DFT results

[r2SCAN + SOC] monoclinic ZrTiI6 [C2/m, No. 12]: orbital moment μ_L of Ti with magnetisation parallel to [104] = -0.010 μ_B
[r2SCAN + SOC] YVPd6 [P4/mmm]: orbital moment per V atom (M ∥ c) = -0.002 μ_B, vanadium orbital moment m_orb for S ∥ a = 0.006 μ_B
[r2SCAN + SOC] orthorhombic Cr2Co5Ir [Amm2, No. 38]: iridium orbital moment m_orb for S ∥ a = 0.090 μ_B, m_orb(Ir) for M ∥ b = 0.105 μ_B
[r2SCAN + SOC] monoclinic TiV2S6 [C2/m, No. 12]: orbital magnetic moment of vanadium with spins along [0.41 0 1] = -0.017 μ_B
[r2SCAN + SOC] tetragonal BaYCo4P4 [P4/mmm, No. 123]: orbital moment per Co atom (M ∥ c) = 0.020 μ_B, yttrium orbital moment m_orb for S ∥ a = 0.006 μ_B, cobalt orbital moment m_orb for S ∥ a = 0.019 μ_B
[r2SCAN + SOC] La2Ni12Cu5 [R-3m]: orbital moment per La atom (M ∥ c) = -0.009 μ_B, lanthanum orbital moment m_orb for S ∥ a = -0.005 μ_B
[r2SCAN + SOC] triclinic RbKCrO3 [P-1, No. 2]: orbital magnetic moment of chromium with spins along [0.08 −0.83 1] = -0.028 μ_B, orbital magnetic moment of chromium with spins along [1 −0.77 −0.50] = -0.027 μ_B
[r2SCAN + SOC] orthorhombic VRhPd2 [Pmmn, No. 59]: orbital moment per Rh atom (M ∥ c) = 0.023 μ_B, rhodium orbital moment m_orb for S ∥ a = 0.030 μ_B
[r2SCAN + SOC] rhombohedral Mg4MnNb3N8 [R-3m, No. 166]: orbital moment per Mn atom (M ∥ c) = -0.003 μ_B, manganese orbital moment m_orb for S ∥ a = -0.008 μ_B
[r2SCAN + SOC] orthorhombic YMnCo [Imma, No. 74]: m_orb(Mn) for M ∥ b = 0.003 μ_B, orbital moment per Y atom (M ∥ c) = -0.010 μ_B, orbital moment per Mn atom (M ∥ c) = 0.005 μ_B
[r2SCAN + SOC] tetragonal Mn3Ir [P4/mmm, No. 123]: orbital moment per Ir atom (M ∥ c) = 0.039 μ_B, iridium orbital moment m_orb for S ∥ a = 0.047 μ_B
[r2SCAN + SOC] cubic TiCoRhAl [F-43m, No. 216]: orbital moment per Co atom (M ∥ c) = 0.039 μ_B, orbital moment per Rh atom (M ∥ c) = 0.010 μ_B, cobalt orbital moment m_orb for S ∥ a = 0.039 μ_B
[r2SCAN + SOC] tetragonal ScFeRhSi2 [I-4m2, No. 119]: m_orb(Sc) for M ∥ b = -0.003 μ_B, m_orb(Fe) for M ∥ b = 0.054 μ_B, orbital magnetic moment of scandium with spins along [1 0 −0.08] = -0.003 μ_B, orbital magnetic moment of iron with spins along [1 0 −0.08] = 0.052 μ_B
[r2SCAN + SOC] Sr2RhO3 [Immm]: rhodium orbital moment m_orb for S ∥ a = 0.022 μ_B
[r2SCAN + SOC] orthorhombic MnCo3Ga2 [Cmmm, No. 65]: manganese orbital moment m_orb for S ∥ a = 0.016 μ_B, orbital moment per Mn atom (M ∥ c) = 0.016 μ_B
[r2SCAN + SOC] hexagonal YFe6Si6 [P6/mmm, No. 191]: orbital moment per Fe atom (M ∥ c) = 0.047 μ_B, iron orbital moment m_orb for S ∥ a = 0.047 μ_B
[r2SCAN + SOC] orthorhombic AgCrHfS4 [Imma, No. 74]: chromium orbital moment m_orb for S ∥ a = -0.020 μ_B
[r2SCAN + SOC] rhombohedral LaCo2Zn [R-3m, No. 166]: orbital moment per Zn atom (M ∥ c) = -0.002 μ_B, zinc orbital moment m_orb for S ∥ a = -0.001 μ_B
[r2SCAN + SOC] Co5Si [C2/m]: orbital moment μ_L of Si with magnetisation parallel to [1 0 −4] = -0.002 μ_B
[r2SCAN + SOC] tetragonal TaNb2Fe [I4/mmm, No. 139]: orbital moment per Ta atom (M ∥ c) = -0.008 μ_B, tantalum orbital moment m_orb for S ∥ a = -0.012 μ_B
[r2SCAN + SOC] hexagonal MnCu4In [P63mc, No. 186]: orbital moment per Mn atom (M ∥ c) = 0.009 μ_B, manganese orbital moment m_orb for S ∥ a = 0.009 μ_B
[r2SCAN + SOC] NiPd2Pt [P4/mmm]: orbital moment per Pd atom (M ∥ c) = 0.023 μ_B, orbital moment per Pt atom (M ∥ c) = 0.047 μ_B, palladium orbital moment m_orb for S ∥ a = 0.018 μ_B, platinum orbital moment m_orb for S ∥ a = 0.079 μ_B
[r2SCAN + SOC] tetragonal CrMnFeGa [I-4m2, No. 119]: orbital moment per Cr atom (M ∥ c) = -0.013 μ_B, orbital moment per Mn atom (M ∥ c) = 0.016 μ_B, orbital moment per Ga atom (M ∥ c) = 0.003 μ_B, chromium orbital moment m_orb for S ∥ a = -0.017 μ_B, manganese orbital moment m_orb for S ∥ a = 0.013 μ_B
[r2SCAN + SOC] tetragonal Co3RhPt12 [P4/mmm, No. 123]: orbital moment per Rh atom (M ∥ c) = 0.028 μ_B, orbital moment μ_L of Rh with magnetisation parallel to [110] = 0.032 μ_B